Computed values

Formula	Case	Functional	Remark	Result
surface reaction CH₃CH₂I* → CH₂CH₂I* + H* over Rh(111) in the presence of 1.9 adsorbed acac groups per nm²	1.57 nm² cell, acac: acetylacetonate	rev-vdW-DF2	not checked against measurements; an adsorbed state may be short-lived	ΔE of reaction with adsorbates at infinite separation 0.22 eV
bilayer of MoSSe (Se-Mo-S from the bottom) on MoSSe (S-Mo-Se from the bottom) sliding from AbA BcB to AbA CaC stacking	2 GPa out-of-plane compression, bottom-to-top site notation, anions capitalized	rev-vdW-DF2	not checked against measurements; sensitive to the choice of valence shells	potential energy barrier for sliding one layer over the other 27.54 meV per unit cell; sliding energy barrier per unit area 3.052 meV/Å²; max. interlayer shear stress 826 MPa
(2×1)-reconstructed Ge(100) surface with each dimer capped by one OH and one H and all OH on the same side of the row	band of the Hf-N stretch of N bonded to two C and Hf (mixed with the N-C stretch of CH2 bonded to C and N; the 2nd highest in wavenumber of 3 such; one mode per cell) at the reacting site after the step O-H* + Hf(NEtMe)4 → O-Hf(NEtMe)3* + HNEtMe, 1.3 nm² surface cell	DFT-PBEsol	not checked against measurements; the product may have lower forms	IR band intensity per simulation cell (electric field along the surface normal) 0.1 km/mol
TiO₂ in the rutile structure with 4 Sb in place of Ti and 1 vacant Ti site for every 12 formula units	lowest arrangement found, stress-free, space group Pmm2, the ideal rutile cell's axes a ≤ b	DFT (LDA)	not checked against measurements; the rutile cell can't hold a distortion that may lower it; the cell is polar, so this may be a frozen ferroelectric's response; undoped rutile TiO2 comes out much too soft; includes local shifts around the defects	P_ion (formal charges) 6.4 μC/cm2
α-cristobalite SiO2(101) with 4.9 single silanols per nm²	band of the bend of OH bonded to Si (one mode per cell) at the reacting site before the step Hf-O-H* + InMe3 → Hf-O-InMe2* + CH4 (earlier: HfCl4 binds at O-H and loses Cl as HCl, then H2O replaces the grafted group's Cl with OH, releasing HCl (three times)), 1.6 nm² cell	r2SCAN+rVV10	not checked against measurements	IR band intensity per simulation cell (electric field along the surface normal) 34 km/mol
Ga dangling bond (backed by three N) with Si in place of the Ga near the interface of SiO2 on GaN(1-100)	0.6 Å from interface 1 on the GaN side	DFT-HSE06	one site in one model	net magnetic moment (spin only) in charge state +1 1 μB; shortest bond length of the Si atom, to N, charge state +1 1.773 angstrom; q_IAO(Si), charge state +1 1.12 e; Hirshfeld spin moment of the Si atom carrying the most spin, charge state +1 0.58 μB
amorphous indium gallium oxide with an atomic In:Ga ratio of 1:1	O atom (of a hydroxyl; neighbours Ga at 1.87 Å (which has 4 O), Ga at 1.88 Å (4 O); H at 1.014 Å; 1.01 Å from the defect) at interstitial H (charge +1; as a hydroxyl; nearest metals Ga at 2.3 Å, Ga at 2.4 Å, Ga at 2.7 Å, Ga at 2.8 Å and In at 2.9 Å)	HSE06 ΔSCF on r2SCAN geometries	a learned potential made the glass; without the cell's charged background, about 0.2 eV higher per unit of positive charge	O 1s BE shift vs. mean O BE of the defect-free film 2.08 eV
amorphous indium zinc oxide with an atomic In:Zn ratio of 2:1	In atom (bonded to 5 O; 3.02 Å from the defect) at interstitial H (charge -1; as H on metal; nearest metals Zn at 1.7 Å, In at 2.1 Å, In at 3.0 Å, Zn at 3.3 Å and In at 3.9 Å)	HSE06 on r2SCAN geometries	such values missed their lab check, which had only other elements; a learned potential made the glass; usually not the lowest form at this charge	C_Q(¹¹⁵In) 290 MHz
bare InAs(110)	etch step CF3I(g) → CF3 (on 1 In) + I (on 1 As) (CF3I breaking its C-I bond), 1.57 nm² cell	HSE06-D3(BJ)//r2SCAN+rVV10	not checked against measurements	adsorption energy E_ads prior to reaction, with negative values for exothermic adsorption -0.71 eV; energy of the product relative to the separated reactants -0.78 eV
amorphous InGaZnO₄ with a low mass density of 5.24 g cm⁻³	O atom (neighbours Ga at 1.93 Å (which has 5 O), Ga at 1.97 Å (4 O), Zn at 2.05 Å (5 O), In at 2.19 Å (5 O)), quenched, defect-free, sample ID 1, 1 eV broadening applied, energy calibrant: measured ZnO peak	r2SCAN with half a core hole	such values missed their lab check; a learned potential made the glass	E_onset (O K-edge, σ = 0.25 Mb) 532.44 eV; spectral centroid Ec of the oxygen K-edge absorption in the range 528 to 548 eV 539.37 eV; photon energy of the 1st of 2 absorption maxima at the oxygen K edge 533.9 eV; O K-edge NEXAFS peak energy (2nd peak out of 2) 540.1 eV
Si (Fd-3m) doped with 1.56 at.% substitutional Se (7.7×10²⁰ cm⁻³)	ordered array of charge-neutral dopants, undoped r2SCAN cell parameters, dopant point group -43m	DFT-r2SCAN	not checked against measurements	average Se nearest-neighbor distance 2.538 angstrom; Se displacement from the substitutional site 0.00 angstrom; average first-shell distance around the replaced atom in the undoped lattice 2.357 angstrom
pseudomorphic Al₀.₂₅Ga₀.₇₅N/GaN(0001)	Ga atom (bonded to 3 N at 1.96 to 2.01 Å; 1.9 Å from the defect's centre; 1.6 Å into the Al0.25Ga0.75N from the interface at the Ga face (0001) of GaN) at an N vacancy (charge 0; spin moment 1 μB; 1.0 Å into the Al0.25Ga0.75N from the interface at the Ga face (0001) of GaN) in a stack	r2SCAN ΔSCF on HSE06 geometries	atoms' shifts narrowly missed their lab check; one small model of the interface; the alloy is an ordered stand-in; the mean of any spin-split line; includes this model's interface dipole	Ga 2p CLS vs. the mean BE in the defect-free GaN interior -0.13 eV
zircon-type HfSiO₄	V_O–P_Si, charge 0, spin 1/2, about Cs symmetry, nucleus: Hf with 7 O at 2.11 to 2.26 Å, with the most spin	r2SCAN on HSE06 geometries	this charge is never the stable one	spin-up minus spin-down electron count in the atom's Voronoi cell 0.346 electrons
C dangling bond with three C back-bonds near the SiO₂-on-diamond(111) interface	0.7 Å into the diamond from interface 2, total charge 0, reaction: C• + H2 → C-H + H	LC-ωPBE + transition-state theory with a kT/h prefactor	one path at one site in one model; not checked against measurements	base-10 logarithm of the zero-point-corrected forward rate in s⁻¹ at 125 °C 6.7; base-10 logarithm of the zero-point-corrected forward rate in s⁻¹ at 400 °C 9.5; base-10 logarithm of the reverse rate constant (s⁻¹) including zero-point energy at 125 °C 4.9; base-10 logarithm of the reverse rate constant (s⁻¹) including zero-point energy at 400 °C 8.4
H₂* dissociation to 2 H* on Al₃Ti(110) (Al-terminated, 8.6 I/nm² precoverage)	supercell area of 1.4 nm²	rev-vdW-DF2	not checked against measurements; the surface itself rearranges; the layer rearranges into a lower form than its reference; an adsorbed state may be short-lived; the layer has a lower arrangement that the search missed; the search may have missed a lower arrangement of the layer; may include a further rebuilding of the surface	ΔE of reaction with adsorbates at infinite separation -0.46 eV
monoclinic Ga₂O₃	point defect Bi_Ga, +1 charge state, spin-1/2, at the Ga site with 6 O neighbors at an average distance of 2.00 Å, near-Cs symmetry	DD-PBE0 on HSE06 geometries	-	total spin population on the Bi atoms 0.22 electrons; total spin population on the Ga atoms 0.02 electrons; total spin population on the O atoms 0.76 electrons
wurtzite AlN	O_N–Ca_Al, charge +1, spin 1/2, about C1 symmetry, nucleus: Al with 4 N at 1.86 to 1.91 Å, 1.91 Å from the atom with the most spin	DFT-HSE06	the isotropic part lacks core polarization	aluminum-27 A-tensor principal value closest to zero -26.3 MHz; ²⁷Al principal hyperfine constant Aii (middle in magnitude) -28.6 MHz; largest-magnitude principal value of the ²⁷Al hyperfine tensor -29.4 MHz
*Co(CO)₃ → *Co(CO)₂ + *CO on the Si-terminated (111) facet of CoSi₂	-	harmonic transition-state theory on RPBE//rev-vdW-DF2	the barrier may be far too high, as the top wasn't joined to the reactant; no saddle, as the path falls straight to the products	lg(k_fwd/s⁻¹) at 200 °C 7.0; lg(k_fwd/s⁻¹) at 300 °C 7.9; lg(k_fwd/s⁻¹) at 400 °C 8.6; log10 of the site-normalized backward rate constant in s⁻¹ at unit coverages, 300 °C -0.3
wurtzite GaN	Liᵢ–As_N, charge +1, atom: Li with 3 N at 1.98 to 2.00 Å, 6 Ga at 2.35 to 2.45 Å and 1 As at 2.56 Å, part of the defect	DFT-r2SCAN	-	net Bader charge on Li in the ground state 0.81 e
the reaction Ir(MeCp)(chd)* → Ir(cyclo[C(CH2)CHCHCHCH])(chd)* + H* on Ir(211) precovered with 7.7 O per nm²	1.82 nm² cell, chd: 1,3-cyclohexadiene	RPBE//rev-vdW-DF2	an adsorbate's ring lies on the surface, and has nearly left its metal; an adsorbed state may be short-lived; the reactant is unbound in this method, so this means little	activation energy from the adsorbed reactant 1.63 eV
F/Si(111), coverage 10.4 F nm⁻², adsorbed on the clean 2×2 adatom/rest-atom reconstruction	removal of one surface atom as SiF2(g), 1.53 nm² supercell	r2SCAN+rVV10	not checked against measurements; a rebuilt layer, which a real surface needn't reach; an upper bound	ΔE_removal at the most favorable site found, with any ligands drawn from the surface 2.39 eV
free-standing (101) slab of polar orthorhombic (Pca21) HfO₂ with 8 cation layers	polar axis [001], H₂O-covered surfaces (3 H₂O/36 Å² each)	r2SCAN+rVV10	not checked against measurements; it may have no barrier to the lower form; sensitive to the arrangement of H; only metastable; the k-mesh can miss a band edge	electron affinity from the bulk CBM at the positive polar surface -0.04 eV
antiferroelectric PbZrO₃	point defect Nᵢ, at the chemical-potential limit giving the lowest formation energy, Δμ(N) = -1.03 eV (elemental reference)	r2SCAN with HSE06 band edges	a lower state may be missing; not checked against measurements	defect formation energy ΔHD,q (q = +4, EF = EV) 0.18 eV; defect formation energy ΔHD,q (q = +3, EF = EV) 0.73 eV; defect formation energy ΔHD,q (q = +2, EF = EV) 2.03 eV; defect formation energy ΔHD,q (q = +1, EF = EV) 3.49 eV; defect formation energy ΔHD,q (q = 0, EF = EV) 4.45 eV; defect formation energy ΔHD,q (q = -1, EF = EV) 6.16 eV
bare Ta(110) surface	C atom (in C3H9Si; bonded to 3 H and Si, and to Ta of the surface; one of 2 alike) of reacted SiHMe3 (split into C3H9Si (on Ta) and H (on Ta)), adsorbed at an areal density of 0.81/nm²	RPBE ΔSCF on r2SCAN+rVV10 geometries	not checked against measurements; other products may be lower	core-level C 1s binding-energy shift (relative to C bonded to 3 H and Si in gaseous SiHMe3, after adding the adsorbate-free surface's work function) -1.30 eV